Relaxed structures from a DFT study of an adatom of Ni on free-standing monolayer MoS2 (2H) under 2% biaxial tension

They can include metastable forms and reference structures, such as a clean host or a free molecule. Learned potentials proposed many of the starting structures, and made any amorphous part.

A slab (Mo36NiS72, charge +1, net moment 1 μB), relaxed in HSE06:
109
Lattice="19.28 0 0 -9.64 16.697 0 0 0 19" pbc="T T F"
S 9.638 1.857 7.349
S 8.032 4.637 7.349
S 11.243 4.637 7.347
S -3.215 7.421 7.345
S 0.001 7.417 7.35
S 3.215 7.419 7.35
S 6.427 7.418 7.349
S 9.638 7.418 7.347
S 12.85 7.419 7.345
S -4.821 10.202 7.345
S -1.606 10.204 7.344
S 1.61 10.205 7.347
S -3.216 12.989 7.35
S 0.003 12.989 7.347
S -1.607 15.772 7.35
S 0 1.853 7.394
S 3.214 1.855 7.375
S 6.424 1.857 7.357
S 12.851 1.857 7.355
S 16.06 1.856 7.368
S -1.612 4.636 7.359
S 1.61 4.632 7.365
S 4.821 4.634 7.357
S 14.455 4.637 7.352
S 4.823 10.204 7.351
S 8.034 10.201 7.355
S 11.243 10.2 7.352
S -6.431 12.983 7.359
S 3.222 12.992 7.355
S 6.437 12.988 7.368
S 9.637 12.98 7.368
S -8.035 15.77 7.394
S -4.824 15.776 7.364
S 1.608 15.772 7.351
S 4.827 15.777 7.368
S 8.039 15.773 7.4
Mo 0.005 0.003 8.911
Mo 3.226 0.006 8.912
Mo 6.432 0.001 8.885
Mo 9.64 0.001 8.878
Mo 12.848 0.003 8.886
Mo 16.056 0.018 8.911
Mo 1.619 2.791 8.912
Mo 4.824 2.785 8.896
Mo 8.034 2.784 8.881
Mo 11.242 2.785 8.879
Mo 14.451 2.788 8.891
Mo 17.652 2.794 8.902
Mo -0.001 5.567 8.886
Mo 3.217 5.57 8.885
Mo 6.428 5.566 8.881
Mo 9.638 5.565 8.877
Mo 12.848 5.567 8.877
Mo 16.06 5.571 8.88
Mo -1.608 8.349 8.874
Mo 1.608 8.349 8.876
Mo 4.821 8.348 8.878
Mo 8.033 8.344 8.879
Mo 11.245 8.344 8.877
Mo 14.458 8.347 8.873
Mo -3.213 11.13 8.874
Mo 0.001 11.132 8.874
Mo 3.216 11.132 8.879
Mo 6.426 11.125 8.886
Mo 9.64 11.12 8.891
Mo 12.855 11.123 8.88
Mo -4.82 13.913 8.886
Mo -1.605 13.915 8.876
Mo 1.608 13.916 8.879
Mo 4.824 13.917 8.892
Mo 8.043 13.896 8.911
Mo 11.245 13.89 8.902
S 3.229 1.864 10.433
S 6.438 1.856 10.416
S 9.639 1.856 10.408
S 12.84 1.859 10.414
S 16.045 1.874 10.43
S 4.826 4.647 10.416
S 8.036 4.639 10.409
S 11.243 4.64 10.407
S 14.45 4.649 10.411
S -1.62 4.66 10.416
S 1.614 4.66 10.42
S -3.216 7.428 10.404
S -0.001 7.427 10.406
S 3.215 7.428 10.408
S 6.427 7.42 10.408
S 9.64 7.416 10.407
S 12.852 7.42 10.404
S -4.816 10.197 10.404
S -1.606 10.204 10.402
S 1.606 10.205 10.404
S 4.816 10.198 10.41
S 8.03 10.19 10.414
S 11.252 10.19 10.411
S -6.414 12.964 10.416
S -3.208 12.982 10.406
S 0.001 12.985 10.404
S 3.211 12.985 10.411
S 6.419 12.968 10.422
S 9.646 12.958 10.43
S -4.797 15.765 10.42
S -1.6 15.767 10.408
S 1.6 15.769 10.41
S 4.8 15.772 10.422
S -0.015 1.919 10.453
S -7.985 15.725 10.453
S 7.997 15.748 10.458
Ni 0.035 0.02 11.656

A slab (Mo36NiS72), relaxed in HSE06:
109
Lattice="19.28 0 0 -9.64 16.697 0 0 0 19" pbc="T T F"
S 0 1.85 7.507
S 3.216 1.856 7.492
S 6.427 1.855 7.484
S 9.641 1.855 7.481
S 12.855 1.856 7.485
S 16.065 1.856 7.493
S -1.608 4.637 7.486
S 1.608 4.636 7.486
S 4.821 4.637 7.484
S 8.034 4.638 7.48
S 11.247 4.638 7.481
S 14.46 4.637 7.484
S -3.213 7.422 7.481
S 0 7.419 7.482
S 3.213 7.421 7.48
S 6.427 7.42 7.48
S 9.64 7.421 7.481
S 12.853 7.421 7.481
S -4.819 10.204 7.481
S -1.606 10.204 7.48
S 1.606 10.204 7.48
S 4.819 10.203 7.48
S 8.034 10.204 7.484
S 11.246 10.204 7.484
S -6.428 12.986 7.487
S -3.215 12.987 7.483
S 0 12.986 7.481
S 3.215 12.987 7.483
S 6.428 12.986 7.486
S 9.64 12.984 7.493
S -8.037 15.771 7.508
S -4.82 15.77 7.487
S -1.605 15.769 7.481
S 1.607 15.769 7.481
S 4.821 15.77 7.487
S 8.037 15.771 7.508
Mo 0 -0.001 9.017
Mo 3.226 0.008 9.023
Mo 6.431 -0.001 9.011
Mo 9.641 -0.001 9.009
Mo 12.85 -0.001 9.012
Mo 16.055 0.007 9.023
Mo 1.62 2.789 9.022
Mo 4.824 2.785 9.016
Mo 8.035 2.783 9.009
Mo 11.246 2.783 9.01
Mo 14.457 2.785 9.017
Mo 17.661 2.789 9.023
Mo -3.215 5.57 9.011
Mo 0 5.567 9.013
Mo 3.215 5.569 9.011
Mo 6.428 5.566 9.009
Mo 9.64 5.565 9.008
Mo 12.853 5.567 9.01
Mo -4.82 8.349 9.009
Mo -1.607 8.349 9.009
Mo 1.607 8.349 9.009
Mo 4.819 8.348 9.008
Mo 8.033 8.347 9.009
Mo 11.247 8.347 9.01
Mo -6.424 11.128 9.011
Mo -3.212 11.131 9.009
Mo 0 11.131 9.009
Mo 3.212 11.131 9.009
Mo 6.424 11.127 9.011
Mo 9.64 11.126 9.017
Mo -4.819 13.913 9.014
Mo -1.605 13.914 9.009
Mo 1.606 13.914 9.009
Mo 4.819 13.913 9.014
Mo 8.034 13.899 9.023
Mo 11.246 13.899 9.023
S 3.223 1.861 10.55
S 6.433 1.855 10.54
S 9.641 1.855 10.537
S 12.848 1.855 10.54
S 16.058 1.861 10.55
S -1.612 4.649 10.543
S 1.612 4.649 10.543
S 4.823 4.643 10.54
S 8.035 4.639 10.537
S 11.246 4.639 10.537
S 14.457 4.643 10.54
S -3.214 7.424 10.538
S 0 7.424 10.538
S 3.214 7.424 10.537
S 6.426 7.42 10.537
S 9.64 7.419 10.537
S 12.854 7.421 10.537
S -4.817 10.201 10.538
S -1.606 10.204 10.537
S 1.606 10.204 10.537
S 4.817 10.201 10.538
S 8.03 10.198 10.54
S 11.249 10.198 10.54
S -6.42 12.976 10.544
S -3.21 12.985 10.539
S 0 12.985 10.537
S 3.211 12.985 10.538
S 6.42 12.976 10.543
S 9.64 12.975 10.55
S -4.807 15.768 10.543
S -1.603 15.768 10.538
S 1.604 15.768 10.538
S 4.808 15.768 10.544
S 0 1.909 10.596
S -7.987 15.742 10.595
S 7.987 15.742 10.596
Ni -0.001 0.001 11.52

A slab (Mo36NiS72), relaxed in HSE06:
109
Lattice="19.28 0 0 -9.64 16.697 0 0 0 19" pbc="T T F"
S 6.427 1.851 7.632
S 9.641 1.851 7.632
S 4.818 4.637 7.632
S 8.034 4.636 7.624
S 11.249 4.637 7.632
S -3.209 7.412 7.649
S -0.003 7.412 7.649
S 3.21 7.423 7.632
S 6.426 7.422 7.624
S 9.642 7.422 7.624
S 12.858 7.423 7.632
S -4.818 10.205 7.636
S -1.606 10.201 7.639
S 1.605 10.205 7.636
S 4.817 10.206 7.632
S 8.034 10.206 7.632
S 11.251 10.206 7.632
S -6.432 12.994 7.649
S -3.215 12.988 7.639
S 0.002 12.988 7.639
S 3.22 12.994 7.649
S -4.829 15.771 7.649
S -1.606 15.767 7.636
S 1.617 15.771 7.649
S 3.211 1.85 7.658
S 12.856 1.85 7.658
S -1.606 4.611 7.696
S 1.601 4.638 7.658
S 14.466 4.638 7.658
S 6.424 12.991 7.658
S 9.643 12.991 7.658
S -8.057 15.783 7.696
S 4.844 15.783 7.696
S -0.016 1.846 7.752
S 16.083 1.846 7.752
S 8.034 15.788 7.752
Mo 3.222 -0.001 9.196
Mo 6.43 -0.001 9.166
Mo 9.638 -0.001 9.166
Mo 12.845 -0.001 9.196
Mo 1.635 2.799 9.198
Mo 4.831 2.785 9.167
Mo 8.034 2.783 9.156
Mo 11.236 2.785 9.167
Mo 14.432 2.799 9.198
Mo -3.216 5.573 9.196
Mo 0.003 5.574 9.196
Mo 3.221 5.574 9.167
Mo 6.429 5.567 9.153
Mo 9.638 5.567 9.153
Mo 12.847 5.574 9.167
Mo 4.82 8.349 9.156
Mo 8.034 8.346 9.153
Mo 11.247 8.349 9.156
Mo -4.82 8.351 9.166
Mo -1.606 8.352 9.173
Mo 1.607 8.351 9.166
Mo -6.424 11.13 9.166
Mo -3.212 11.132 9.166
Mo 0 11.132 9.166
Mo 3.212 11.13 9.166
Mo 6.423 11.121 9.167
Mo 9.644 11.121 9.167
Mo -8.028 13.908 9.196
Mo -4.817 13.913 9.173
Mo -1.606 13.913 9.166
Mo 1.604 13.913 9.173
Mo 4.815 13.908 9.196
Mo 8.034 13.881 9.198
Mo -1.606 2.806 9.281
Mo -9.619 16.685 9.281
Mo 6.407 16.685 9.281
S 3.253 1.864 10.714
S 6.438 1.857 10.691
S 9.63 1.857 10.691
S 12.815 1.864 10.714
S 4.833 4.645 10.689
S 8.034 4.641 10.681
S 11.235 4.645 10.689
S 1.634 4.667 10.714
S 14.433 4.668 10.714
S -3.217 7.439 10.706
S 0.005 7.439 10.706
S 3.221 7.429 10.691
S 6.429 7.42 10.681
S 9.638 7.42 10.681
S 12.847 7.429 10.691
S -4.819 10.204 10.694
S -1.606 10.209 10.696
S 1.606 10.204 10.694
S 4.817 10.194 10.691
S 8.034 10.19 10.689
S 11.251 10.194 10.691
S 6.415 12.949 10.714
S 9.652 12.949 10.714
S -6.413 12.974 10.706
S -3.209 12.984 10.696
S -0.004 12.984 10.696
S 3.201 12.974 10.706
S -4.802 15.765 10.706
S -1.606 15.768 10.694
S 1.59 15.765 10.706
S 0.121 1.925 10.837
S 15.946 1.925 10.837
S -1.606 4.685 10.754
S 8.034 15.63 10.837
S -7.992 15.746 10.754
S 4.78 15.746 10.754
Ni 17.674 0.928 11.376

A slab (Mo36NiS72, charge -1, net moment 3 μB), relaxed in r2SCAN+rVV10:
109
Lattice="19.4144 0 0 -9.7072 16.8134 0 0 0 19" pbc="T T F"
S 6.472 1.862 7.826
S 9.708 1.862 7.826
S 4.848 4.667 7.829
S 8.09 4.669 7.815
S 11.332 4.667 7.829
S -3.235 7.486 7.846
S 0 7.486 7.846
S 3.232 7.475 7.826
S 6.471 7.473 7.815
S 9.709 7.473 7.815
S 12.948 7.475 7.826
S -4.847 10.278 7.826
S -1.617 10.28 7.828
S 1.613 10.278 7.826
S 4.85 10.277 7.826
S 8.09 10.281 7.829
S 11.33 10.277 7.826
S -6.459 13.07 7.846
S -3.23 13.074 7.828
S -0.004 13.074 7.829
S 3.224 13.07 7.846
S -4.841 15.871 7.847
S -1.617 15.872 7.826
S 1.607 15.872 7.847
S 3.23 1.855 7.87
S 12.95 1.855 7.87
S -1.617 4.726 7.878
S 1.604 4.671 7.869
S 14.576 4.67 7.87
S 6.464 13.088 7.869
S 9.716 13.088 7.869
S -8.04 15.851 7.878
S 4.806 15.851 7.878
S -0.042 1.843 8.032
S 16.222 1.843 8.033
S 8.09 15.928 8.032
Mo 1.659 2.825 9.422
Mo 4.87 2.801 9.371
Mo 8.09 2.803 9.355
Mo 11.31 2.801 9.372
Mo 14.521 2.825 9.423
Mo 3.243 5.618 9.371
Mo 6.475 5.606 9.351
Mo 9.705 5.606 9.351
Mo 12.937 5.618 9.371
Mo -3.235 5.651 9.413
Mo 0.001 5.651 9.412
Mo -4.856 8.422 9.367
Mo -1.617 8.431 9.377
Mo 1.622 8.422 9.367
Mo 4.856 8.406 9.354
Mo 8.09 8.403 9.351
Mo 11.324 8.406 9.354
Mo -6.459 11.198 9.367
Mo -3.231 11.211 9.365
Mo -0.003 11.211 9.365
Mo 3.224 11.198 9.367
Mo 6.464 11.195 9.371
Mo 9.716 11.195 9.371
Mo -8.048 13.987 9.412
Mo -4.832 13.998 9.377
Mo -1.617 14.006 9.365
Mo 1.597 13.999 9.377
Mo 4.814 13.987 9.412
Mo 8.09 13.964 9.422
Mo -6.43 16.789 9.412
Mo -3.22 16.808 9.367
Mo -0.015 16.808 9.367
Mo 3.195 16.79 9.413
Mo -1.617 2.999 9.515
Mo -9.536 16.714 9.514
Mo 6.302 16.714 9.515
S 3.292 1.871 10.93
S 6.489 1.87 10.898
S 9.691 1.869 10.898
S 12.888 1.871 10.93
S 1.65 4.717 10.93
S 4.869 4.679 10.895
S 8.09 4.674 10.886
S 11.311 4.679 10.895
S 14.531 4.717 10.93
S -3.246 7.526 10.921
S 0.012 7.526 10.921
S 3.246 7.486 10.898
S 6.475 7.47 10.886
S 9.704 7.47 10.886
S 12.934 7.486 10.898
S -4.847 10.278 10.904
S -1.617 10.291 10.908
S 1.613 10.278 10.904
S 4.847 10.259 10.898
S 8.09 10.257 10.895
S 11.333 10.259 10.898
S -6.43 13.04 10.921
S 3.196 13.04 10.921
S 6.447 13.026 10.93
S 9.733 13.026 10.93
S -3.221 13.068 10.908
S -0.014 13.069 10.908
S -4.801 15.862 10.921
S -1.617 15.872 10.904
S 1.567 15.862 10.921
S -1.617 4.821 11.018
S -7.958 15.803 11.018
S 4.724 15.803 11.018
S 0.159 1.961 11.09
S 16.021 1.959 11.091
S 8.09 15.695 11.09
Ni 17.797 0.933 11.185

A slab (Mo36NiS72, charge -1, net moment 1 μB), relaxed in r2SCAN+rVV10:
109
Lattice="19.4144 0 0 -9.7072 16.8134 0 0 0 19" pbc="T T F"
S 0.001 1.869 7.498
S 3.237 1.866 7.498
S 6.473 1.868 7.495
S 9.707 1.868 7.496
S 12.943 1.866 7.498
S 16.179 1.869 7.498
S -1.617 4.668 7.495
S 1.62 4.671 7.494
S 4.854 4.67 7.495
S 8.09 4.669 7.495
S 11.326 4.67 7.495
S 14.56 4.671 7.494
S -3.234 7.473 7.493
S 0 7.473 7.493
S 3.236 7.471 7.494
S 6.474 7.473 7.498
S 9.706 7.473 7.498
S 12.944 7.471 7.494
S -4.854 10.276 7.495
S -1.617 10.274 7.493
S 1.62 10.276 7.495
S 4.854 10.273 7.498
S 8.09 10.27 7.504
S 11.326 10.273 7.498
S -6.469 13.077 7.498
S -3.233 13.077 7.494
S -0.001 13.077 7.494
S 3.235 13.077 7.498
S 6.47 13.076 7.511
S 9.71 13.076 7.511
S -8.085 15.881 7.504
S -4.854 15.881 7.498
S -1.617 15.879 7.495
S 1.62 15.881 7.498
S 4.85 15.881 7.504
S 8.09 15.882 7.511
Mo 0.015 0.007 9.039
Mo 3.24 0.002 9.036
Mo 6.473 0 9.03
Mo 9.707 0 9.03
Mo 12.94 0.002 9.036
Mo 16.166 0.007 9.039
Mo -1.617 2.804 9.031
Mo 1.62 2.806 9.03
Mo 4.855 2.803 9.029
Mo 8.09 2.802 9.029
Mo 11.325 2.803 9.03
Mo 14.56 2.806 9.03
Mo -3.235 5.605 9.027
Mo 0.001 5.605 9.027
Mo 3.236 5.604 9.028
Mo 6.472 5.603 9.029
Mo 9.708 5.603 9.029
Mo 12.944 5.604 9.028
Mo -4.852 8.406 9.027
Mo -1.617 8.406 9.026
Mo 1.618 8.406 9.027
Mo 4.852 8.403 9.03
Mo 8.09 8.403 9.036
Mo 11.328 8.403 9.029
Mo -6.469 11.208 9.031
Mo -3.234 11.208 9.027
Mo 0 11.208 9.027
Mo 3.235 11.208 9.032
Mo 6.473 11.193 9.039
Mo 9.707 11.193 9.038
Mo -8.076 14.02 9.038
Mo -4.849 14.01 9.03
Mo -1.617 14.011 9.028
Mo 1.615 14.01 9.03
Mo 4.841 14.019 9.039
Mo 8.09 14.011 9.009
S 0.005 1.879 10.566
S 3.239 1.872 10.565
S 6.474 1.869 10.563
S 9.706 1.869 10.563
S 12.941 1.872 10.565
S 16.175 1.879 10.566
S -1.617 4.673 10.562
S 1.62 4.674 10.562
S 4.853 4.671 10.562
S 8.09 4.668 10.563
S 11.327 4.671 10.562
S 14.561 4.674 10.562
S -3.233 7.473 10.56
S -0.001 7.473 10.56
S 3.234 7.47 10.562
S 6.47 7.468 10.565
S 9.71 7.468 10.565
S 12.947 7.47 10.562
S -4.851 10.273 10.561
S -1.617 10.273 10.561
S 1.617 10.273 10.562
S 4.847 10.266 10.566
S 8.09 10.265 10.573
S 11.333 10.266 10.566
S -6.459 13.075 10.566
S -3.231 13.076 10.562
S -0.003 13.076 10.562
S 3.225 13.075 10.566
S 6.432 13.054 10.619
S 9.748 13.054 10.618
S -8.081 15.884 10.573
S -4.848 15.879 10.565
S -1.617 15.878 10.563
S 1.614 15.879 10.565
S 4.846 15.884 10.573
S 8.09 15.926 10.619
Ni 8.09 14.011 11.507

A slab (Mo36NiS72, charge -2, net moment 2 μB), relaxed in r2SCAN+rVV10:
109
Lattice="19.4144 0 0 -9.7072 16.8134 0 0 0 19" pbc="T T F"
S 3.232 1.864 7.696
S 6.472 1.864 7.667
S 9.709 1.864 7.667
S 12.948 1.864 7.696
S -1.617 4.65 7.728
S 1.613 4.669 7.696
S 4.852 4.669 7.667
S 8.09 4.669 7.658
S 11.328 4.669 7.667
S 14.567 4.668 7.697
S -3.231 7.465 7.683
S -0.003 7.465 7.683
S 3.233 7.474 7.667
S 6.471 7.473 7.658
S 9.709 7.473 7.658
S 12.948 7.474 7.667
S -4.851 10.276 7.67
S -1.617 10.273 7.672
S 1.617 10.276 7.67
S 4.852 10.277 7.667
S 8.091 10.277 7.667
S 11.329 10.277 7.667
S -6.475 13.084 7.683
S -3.236 13.078 7.672
S 0.003 13.078 7.672
S 3.242 13.084 7.683
S 6.471 13.083 7.696
S 9.71 13.082 7.696
S -8.106 15.889 7.728
S -4.861 15.88 7.683
S -1.617 15.877 7.67
S 1.628 15.88 7.684
S 4.872 15.889 7.728
S -0.013 1.86 7.794
S 16.194 1.86 7.794
S 8.09 15.896 7.794
Mo 1.649 2.82 9.243
Mo 4.866 2.805 9.206
Mo 8.09 2.803 9.193
Mo 11.314 2.805 9.206
Mo 14.531 2.82 9.243
Mo -3.237 5.614 9.235
Mo 0.003 5.614 9.235
Mo 3.245 5.613 9.206
Mo 6.475 5.606 9.19
Mo 9.706 5.606 9.191
Mo 12.936 5.613 9.206
Mo -4.853 8.41 9.204
Mo -1.617 8.411 9.211
Mo 1.619 8.41 9.204
Mo 4.855 8.406 9.193
Mo 8.09 8.404 9.19
Mo 11.326 8.406 9.193
Mo -6.467 11.207 9.204
Mo -3.234 11.209 9.202
Mo 0 11.209 9.202
Mo 3.234 11.207 9.204
Mo 6.469 11.197 9.206
Mo 9.712 11.197 9.206
Mo -8.081 14.004 9.235
Mo -4.849 14.009 9.21
Mo -1.617 14.01 9.202
Mo 1.615 14.009 9.211
Mo 4.847 14.004 9.235
Mo 8.09 13.976 9.243
Mo -6.461 16.81 9.235
Mo -3.232 16.811 9.204
Mo -0.002 16.812 9.204
Mo 3.227 16.81 9.235
Mo -1.617 2.833 9.317
Mo -9.68 16.798 9.318
Mo 6.446 16.798 9.318
S 6.484 1.869 10.732
S 9.696 1.87 10.732
S 4.868 4.678 10.731
S 8.09 4.673 10.722
S 11.313 4.678 10.731
S -3.239 7.492 10.747
S 0.005 7.492 10.747
S 3.244 7.482 10.732
S 6.475 7.471 10.722
S 9.706 7.471 10.722
S 12.937 7.482 10.732
S -4.851 10.276 10.735
S -1.617 10.281 10.737
S 1.617 10.276 10.735
S 4.85 10.264 10.732
S 8.09 10.259 10.731
S 11.331 10.264 10.732
S -6.455 13.063 10.747
S -3.23 13.074 10.737
S -0.004 13.074 10.737
S 3.222 13.063 10.747
S -4.833 15.873 10.747
S -1.617 15.877 10.735
S 1.599 15.873 10.747
S 3.279 1.874 10.757
S 12.901 1.874 10.757
S -1.617 4.718 10.795
S 1.645 4.704 10.757
S 14.535 4.704 10.757
S 6.457 13.037 10.757
S 9.724 13.037 10.757
S -8.047 15.855 10.795
S 4.814 15.856 10.795
S 0.124 1.939 10.894
S 16.056 1.94 10.895
S 8.09 15.736 10.895
Ni 17.798 0.934 11.342

A slab (Mo36NiS72, charge +2), relaxed in HSE06:
109
Lattice="19.28 0 0 -9.64 16.697 0 0 0 19" pbc="T T F"
S 9.641 1.86 7.444
S 8.036 4.64 7.444
S 11.246 4.639 7.444
S -3.216 7.424 7.444
S 0.001 7.424 7.444
S 3.217 7.424 7.444
S 6.431 7.419 7.444
S 9.641 7.419 7.444
S 12.851 7.419 7.444
S -4.818 10.2 7.444
S -1.606 10.204 7.439
S 1.607 10.204 7.439
S 4.82 10.2 7.444
S -3.21 12.985 7.444
S 0.001 12.986 7.439
S 3.211 12.985 7.444
S -1.602 15.771 7.444
S 1.603 15.771 7.444
S 0.001 1.861 7.507
S 3.217 1.857 7.476
S 6.43 1.86 7.453
S 12.852 1.859 7.453
S 16.064 1.857 7.477
S -1.611 4.646 7.465
S 1.612 4.646 7.465
S 4.825 4.638 7.453
S 14.456 4.638 7.453
S 8.037 10.2 7.453
S 11.245 10.2 7.454
S -6.422 12.979 7.465
S 6.423 12.979 7.465
S 9.641 12.983 7.477
S -8.028 15.767 7.507
S -4.81 15.77 7.465
S 4.811 15.769 7.465
S 8.029 15.767 7.507
Mo 0.001 0 9.033
Mo 3.241 0 9.007
Mo 6.442 0.001 8.979
Mo 9.641 0.002 8.972
Mo 12.839 0.001 8.979
Mo 16.041 0 9.007
Mo -1.619 2.806 9.007
Mo 1.621 2.806 9.007
Mo 4.827 2.787 8.99
Mo 8.038 2.786 8.975
Mo 11.243 2.786 8.975
Mo 14.454 2.787 8.99
Mo -3.221 5.578 8.98
Mo 0.001 5.58 8.984
Mo 3.222 5.578 8.979
Mo 6.432 5.568 8.975
Mo 9.641 5.566 8.973
Mo 12.85 5.568 8.975
Mo -4.821 8.348 8.972
Mo 4.822 8.348 8.972
Mo 8.035 8.344 8.975
Mo 11.247 8.344 8.975
Mo -1.607 8.353 8.971
Mo 1.608 8.353 8.971
Mo -6.42 11.118 8.98
Mo -3.209 11.129 8.971
Mo 0.001 11.131 8.967
Mo 3.211 11.129 8.97
Mo 6.421 11.118 8.979
Mo 9.641 11.124 8.99
Mo -8.02 13.892 9.007
Mo -4.807 13.907 8.984
Mo -1.602 13.913 8.971
Mo 1.603 13.913 8.971
Mo 4.808 13.907 8.984
Mo 8.021 13.892 9.007
S 0.001 1.921 10.534
S 3.236 1.868 10.523
S 6.444 1.858 10.508
S 9.641 1.857 10.503
S 12.838 1.858 10.508
S 16.046 1.867 10.523
S 8.038 4.641 10.504
S 11.243 4.641 10.504
S -1.618 4.677 10.513
S 1.62 4.678 10.513
S 4.831 4.651 10.508
S 14.45 4.65 10.509
S -3.216 7.433 10.503
S 0.001 7.439 10.505
S 3.218 7.434 10.503
S 6.429 7.42 10.503
S 9.641 7.416 10.504
S 12.853 7.42 10.504
S -4.81 10.195 10.503
S -1.603 10.205 10.499
S 1.605 10.206 10.499
S 4.812 10.195 10.503
S 8.029 10.189 10.508
S 11.253 10.189 10.509
S -6.398 12.957 10.513
S -3.197 12.978 10.505
S 0.001 12.983 10.499
S 3.198 12.978 10.504
S 6.399 12.956 10.513
S 9.64 12.962 10.523
S -7.975 15.737 10.534
S 7.976 15.736 10.535
S -4.779 15.761 10.513
S -1.593 15.766 10.503
S 1.595 15.766 10.503
S 4.78 15.76 10.513
Ni -0.001 -0.001 11.561

A slab (Mo36NiS72, charge +2, net moment 2 μB), relaxed in HSE06:
109
Lattice="19.28 0 0 -9.64 16.697 0 0 0 19" pbc="T T F"
S 6.422 1.857 7.35
S 9.638 1.857 7.341
S 12.853 1.857 7.347
S 4.82 4.632 7.349
S 8.031 4.636 7.341
S 11.244 4.637 7.338
S 14.456 4.635 7.343
S -3.216 7.419 7.336
S 0.001 7.415 7.341
S 3.216 7.417 7.342
S 6.428 7.417 7.341
S 9.638 7.418 7.338
S 12.849 7.418 7.336
S -4.823 10.203 7.337
S -1.607 10.204 7.337
S 1.611 10.204 7.339
S 4.825 10.204 7.343
S 8.035 10.202 7.346
S 11.242 10.202 7.343
S -3.218 12.991 7.342
S 0.003 12.99 7.34
S 3.224 12.993 7.347
S -1.608 15.773 7.342
S 1.61 15.773 7.343
S 0 1.851 7.391
S 3.211 1.854 7.369
S 16.062 1.854 7.361
S -1.611 4.633 7.351
S 1.61 4.629 7.357
S -6.432 12.985 7.351
S 6.439 12.99 7.36
S 9.637 12.982 7.361
S -8.037 15.771 7.391
S -4.826 15.777 7.358
S 4.83 15.778 7.361
S 8.042 15.774 7.397
Mo 0.005 0.002 8.91
Mo 3.225 0.006 8.905
Mo 6.431 0.002 8.876
Mo 9.64 0.002 8.868
Mo 12.85 0.004 8.877
Mo 16.057 0.018 8.905
Mo 1.618 2.79 8.905
Mo 4.824 2.784 8.887
Mo 8.034 2.784 8.871
Mo 11.243 2.785 8.869
Mo 14.452 2.788 8.881
Mo 17.652 2.793 8.894
Mo -0.001 5.565 8.876
Mo 3.218 5.568 8.875
Mo 6.428 5.565 8.87
Mo 9.638 5.564 8.866
Mo 12.848 5.566 8.866
Mo 16.06 5.57 8.869
Mo -1.608 8.348 8.863
Mo 1.608 8.348 8.866
Mo 4.822 8.347 8.867
Mo 8.034 8.344 8.868
Mo 11.244 8.344 8.866
Mo 14.457 8.347 8.862
Mo -3.215 11.13 8.863
Mo 0.001 11.132 8.863
Mo 3.217 11.132 8.868
Mo 6.428 11.125 8.876
Mo 9.64 11.121 8.881
Mo 12.854 11.123 8.87
Mo -4.821 13.913 8.877
Mo -1.606 13.916 8.866
Mo 1.609 13.917 8.868
Mo 4.825 13.917 8.883
Mo 8.044 13.896 8.904
Mo 11.245 13.89 8.894
S -0.016 1.921 10.447
S 3.229 1.864 10.426
S 6.437 1.857 10.405
S 9.64 1.857 10.396
S 12.842 1.86 10.403
S 16.045 1.875 10.422
S 4.826 4.646 10.405
S 8.036 4.639 10.396
S 11.243 4.64 10.394
S 14.45 4.649 10.399
S -1.62 4.66 10.405
S 1.614 4.66 10.41
S -3.218 7.426 10.391
S -0.002 7.426 10.393
S 3.216 7.427 10.395
S 6.428 7.419 10.395
S 9.64 7.416 10.394
S 12.851 7.42 10.391
S -4.817 10.197 10.391
S -1.607 10.203 10.388
S 1.607 10.204 10.39
S 4.818 10.198 10.396
S 8.031 10.19 10.402
S 11.251 10.19 10.399
S -6.414 12.964 10.406
S -3.209 12.982 10.394
S 0.001 12.986 10.391
S 3.211 12.985 10.398
S 6.42 12.968 10.412
S 9.646 12.957 10.421
S -7.985 15.723 10.448
S -4.797 15.765 10.411
S -1.6 15.768 10.396
S 1.602 15.77 10.397
S 4.801 15.772 10.412
S 7.998 15.747 10.452
Ni 0.035 0.02 11.664
